- BaZrO3 in I4/mcm, Li substituting for Zr, 1 in 6: DD-RSH-CAM calculated E_LUMO − E_HOMO 0.000 eV, M_tot per cell 3 Bohr magnetons, maximum local spin moment 0.666 Bohr magnetons
- antiperovskite Ba3SnO: HISS calculated E_LUMO − E_HOMO 0.000 eV